Calculated properties

Within TASK on r2SCAN+rVV10 geometries, hexagonal 2H-WS2 (P63/mmc) with S sites 1% occupied by As (3.7×10²⁰ dopants/cm³) (non-SOC calculation, bulk layered phase, ordered array of charge-neutral dopants, undoped lattice constants from r2SCAN+rVV10) (remark: the same calculation in HSE06 missed its lab check) is found to have a m*_opt along c (rigid-band model of the undoped host at the same hole density) of 0.768 m0 and an optical (conductivity) effective mass of holes normal to the c axis (undoped host, RBA, same carrier density) of 0.651 m0. an isolated system of one neutral fluorine atom and one neutral antimony atom (unrestricted formalism, lowest electronic state obtained) was studied in scalar-relativistic r2SCAN, where its ⟨S²⟩ value at R = 1.8 Å equals 2.01. Within DFT-PBEsol, a periodic stack of TiO2 and SnO2 (110) layers sharing one rutile lattice (alternating 1 and 1 cation layers, zero stress, space group Pm) (remark: not checked against measurements) is found to have a calculated bandgap energy of 1.9 eV. pseudomorphic Ag on Pt(111) (1 monolayer) was studied in r2SCAN+rVV10 (remark: the slab's magnetism may be an artefact), where its work function equals 4.83 eV, its shortest bond from the contact layer to a substrate Pt atom equals 2.85 Å, its Bader charge q per atom, first atomic layer equals 0.09 e, its absolute Hirshfeld spin moment per atom of the top layer equals 0.00 μ_B and its first moment of the top layer's d-projected DOS relative to E_F equals -4.18 eV. SrZrO3 crystallized in a perovskite lattice (pseudomorphic (111) layer, equibiaxial strain +2%, crystal symmetry P21/c) was studied in DFT (LDA) (remark: not checked against measurements), where its strain energy relative to the unstrained cell equals 42.3 meV per formula unit and its average in-plane stress (tensile positive) equals 5.3 GPa. gaseous ReI⁻ (sextet, anion of: rhenium monoiodide) was studied in ωB97X-D3(BJ), where its Re–I interatomic distance equals 2.759 Å. the gas-phase ligand-exchange reaction MoOCl3 + Al(CH3)3 → MoO(CH3)Cl2 + Al(CH3)2Cl was studied in PW6B95-D3(BJ)//ωB97X-D3(BJ) (remark: not checked against measurements), where its ΔH_rxn at 298 K equals -76.0 kJ mol⁻¹. O_{i} in GaN (spin state with total moment 1 μB for defect charge -1 and 0 μB for defect charge -2, metastable form of the defect at charge -1) was studied in HISS (remark: one charge is never the lowest (negative U); this method missed its lab check), where its (1-/2-) defect level above the top of the valence band equals 2.12 eV and its (1-/2-) defect level below the bottom of the conduction band equals 1.94 eV. Within HSE06 on r2SCAN geometries, an O atom (bonded to 2 Ga and 1 Zn; 2.41 Å from the defect) at interstitial H (charge +1; as a hydroxyl; nearest metals Ga at 2.6 Å, Zn at 2.7 Å, In at 2.7 Å, In at 3.0 Å and In at 3.0 Å) in a-InGaZnO4 obtained at a quenching rate of 270 K ps⁻¹ (remark: such values missed their lab check; a learned potential made the glass; includes a lasting rearrangement of the glass) is found to have a C_Q(¹⁷O) of 5.18 MHz. β-Si3N4(10-10) with 4.5 NH2 and 4.5 NH per nm² was studied in HSE06//r2SCAN+rVV10 (remark: a thin slab's edges, which may be those of its other face), where its absolute VBM position (vacuum level = 0) equals -5.45 eV. Within rev-vdW-DF2//r2SCAN+rVV10, the removal of one surface atom as AlH3(g) on bare Al(111) following hydrogen adsorption, 3.6 × 10¹⁴ cm⁻² H added (lateral cell area of 0.83 nm²) (remark: not checked against measurements; an upper bound) is found to have a removal energy at the easiest site found, with any ligands taken from the surface of 1.11 eV. Br⁺ fragment ion production via e⁻ + SF3Br → SF3 + Br⁺ + 2e⁻ in the gas phase was studied in CCSD(T)//ωB97X-D3(BJ) (remark: not checked against measurements), where its E_th (thermochemical, 0 K) equals 13.47 eV.